Calculated properties

beta-silicon carbide, defect pair of phosphorus substituting for silicon and a vacant carbon site (P_Si–Va_C), 3C polytype, charge +2, spin 1/2, about C3v symmetry, nucleus: Si with 4 C at 1.88 to 1.89 Å, 4.43 Å from the atom with the most spin, mean of 3 alike | r2SCAN on HSE06 geometries (remark: the isotropic part lacks core polarization) | Si-29 contact hyperfine constant: -5.84 MHz | anisotropic HF interaction constant b for ²⁹Si (defined by A∥ = a + 2b): -0.46 MHz
zircon-type ZrSiO4, defect pair of fluorine substituting for oxygen and phosphorus substituting for silicon (F_O–P_Si), charge +1, spin 1/2, about Cs symmetry, nucleus: Si with 4 O at 1.63 to 1.65 Å, 2.72 Å from the atom with the most spin | DD-PBE0 on HSE06 geometries (remark: this charge is never the stable one; the isotropic part lacks core polarization) | Si-29 contact hyperfine constant: 16.6 MHz | anisotropic HF interaction constant b for ²⁹Si (defined by A∥ = a + 2b): -0.98 MHz
cubic boron nitride, defect pair of silicon substituting for boron and a vacant boron site (Si_B–Va_B), charge +1, spin 3/2, about Cs symmetry, nucleus: Si with 4 N at 1.65 to 1.71 Å, part of the defect, 4.03 Å from the atom with the most spin | PBEsol on HSE06 geometries (remark: the isotropic part lacks core polarization) | Si-29 contact hyperfine constant: 2.88 MHz | anisotropic HF interaction constant b for ²⁹Si (defined by A∥ = a + 2b): -0.41 MHz
Si (silicon), defect pair of substitutional tellurium and substitutional zinc (Te_Si–Zn_Si), charge +1, spin 1/2, about Cs symmetry, nucleus: Si with 4 Si at 2.35 to 2.36 Å, 3.79 Å from the atom with the most spin, mean of 2 alike | PBEsol on HSE06 geometries (remark: probably depends on the cell's size; the isotropic part lacks core polarization) | Si-29 contact hyperfine constant: -4.34 MHz | anisotropic HF interaction constant b for ²⁹Si (defined by A∥ = a + 2b): -2.44 MHz
α-quartz silicon dioxide [P3221], defect pair of sulfur substituting for oxygen and fluorine at an interstitial site (S_O–F_i), charge 0, spin 1/2, about C1 symmetry, nucleus: Si with 3 O at 1.60 to 1.61 Å and 1 S at 2.09 Å, 2.09 Å from the atom with the most spin | DD-PBE0 on HSE06 geometries (remark: the isotropic part lacks core polarization) | Si-29 contact hyperfine constant: 28.3 MHz | anisotropic HF interaction constant b for ²⁹Si (defined by A∥ = a + 2b): -0.59 MHz
zinc-blende SiGe [F-43m], Ni on Si's site, an ordered alloy, charge +1, spin 1/2, about C3v symmetry, nucleus: Si with 4 Ge at 2.40 to 2.41 Å, 3.91 Å from the atom with the most spin, mean of 3 alike | HSE06 (remark: sensitive to the k-mesh; rough, as it's sensitive to the k-mesh; the isotropic part lacks core polarization) | Si-29 contact hyperfine constant: -7.96 MHz | anisotropic HF interaction constant b for ²⁹Si (defined by A∥ = a + 2b): -2.17 MHz
cubic yttria, defect pair of silicon substituting for yttrium and a vacant oxygen site (Si_Y–Va_O), charge +2, spin 1/2, on the Y site with 6 O at a mean 2.28 Å, about C1 symmetry, nucleus: Si with 4 O at 1.68 to 1.69 Å, part of the defect, 3.74 Å from the atom with the most spin | HSE06 (remark: the isotropic part lacks core polarization) | Si-29 contact hyperfine constant: 3.12 MHz | anisotropic HF interaction constant b for ²⁹Si (defined by A∥ = a + 2b): -0.30 MHz
Si2N2O (disilicon dinitride oxide) [Cmc21], defect pair of nitrogen on the oxygen site and nitrogen on the oxygen site (N_O–N_O), charge +1, spin 1/2, about Cs symmetry, nucleus: Si with 1 O at 1.62 Å and 3 N at 1.72 to 1.75 Å, 5.59 Å from the atom with the most spin, mean of 2 alike | PBEsol on HSE06 geometries (remark: the isotropic part lacks core polarization) | Si-29 contact hyperfine constant: -2.25 MHz | anisotropic HF interaction constant b for ²⁹Si (defined by A∥ = a + 2b): -0.22 MHz
InP (indium(III) phosphide), defect pair of silicon substituting for indium and hydrogen at an interstitial site (Si_In–H_i), charge +1, spin 1/2, about C3v symmetry, nucleus: Si with 1 H at 1.75 Å and 3 P at 2.27 Å, part of the defect, 3.33 Å from the atom with the most spin | HSE06 (remark: this charge is never the stable one; the isotropic part lacks core polarization) | Si-29 contact hyperfine constant: -382 MHz | anisotropic HF interaction constant b for ²⁹Si (defined by A∥ = a + 2b): -44.7 MHz
α-Al2O3 [R-3c], C on Al's site next to Si on Al's site, charge -1, spin 1/2, about C1 symmetry, nucleus: Si with 3 O at 1.61 to 1.63 Å and 1 C at 1.79 Å, part of the defect, 1.79 Å from the atom with the most spin | r2SCAN on HSE06 geometries (remark: the isotropic part lacks core polarization) | Si-29 contact hyperfine constant: 13.1 MHz | anisotropic HF interaction constant b for ²⁹Si (defined by A∥ = a + 2b): -2.75 MHz
β-silicon nitride, defect pair of germanium substituting for silicon and hafnium substituting for silicon (Ge_Si–Hf_Si), charge -1, spin 1/2, about C1 symmetry, nucleus: Si with 4 N at 1.65 to 1.75 Å, 3.06 Å from the atom with the most spin | PBEsol on HSE06 geometries (remark: this charge is never the stable one; the isotropic part lacks core polarization) | Si-29 contact hyperfine constant: -64.2 MHz | anisotropic HF interaction constant b for ²⁹Si (defined by A∥ = a + 2b): -2.84 MHz
monoclinic ZrO2 [P21/c], Si on Zr's site next to a vacancy of O, charge +1, spin 1/2, on the O site with 3 Zr at a mean 2.09 Å, about C1 symmetry, nucleus: Si with 4 O at 1.66 to 1.70 Å, part of the defect, 3.36 Å from the atom with the most spin | r2SCAN on HSE06 geometries (remark: this charge is never the stable one; the isotropic part lacks core polarization) | Si-29 contact hyperfine constant: -5.41 MHz | anisotropic HF interaction constant b for ²⁹Si (defined by A∥ = a + 2b): -0.28 MHz
ferroelectric orthorhombic hafnia, defect pair of fluorine substituting for oxygen and silicon substituting for hafnium (F_O–Si_Hf), charge 0, spin 1/2, on the O site with 3 Hf at a mean 2.10 Å, about C1 symmetry, nucleus: Si with 3 O at 1.69 to 1.72 Å, part of the defect and with the most spin | DD-PBE0 on HSE06 geometries (remark: this charge is never the stable one; the electron may be partly the host's own; the isotropic part lacks core polarization) | Si-29 contact hyperfine constant: -1695 MHz | anisotropic HF interaction constant b for ²⁹Si (defined by A∥ = a + 2b): -57.3 MHz
hafnon (hafnium orthosilicate), defect pair of titanium substituting for hafnium and yttrium substituting for hafnium (Ti_Hf–Y_Hf), charge 0, spin 1/2, about C1 symmetry, nucleus: Si with 4 O at 1.61 to 1.67 Å, 3.22 Å from the atom with the most spin | HSE06 (remark: the isotropic part lacks core polarization) | Si-29 contact hyperfine constant: 15.5 MHz | anisotropic HF interaction constant b for ²⁹Si (defined by A∥ = a + 2b): -0.69 MHz